MgRuO4 (P2/c), (001) surface, 7.6 Å film
functional: GGA-PBEsol
density of states within about 0.2 eV of the Fermi level: 0.594 states/eV per atom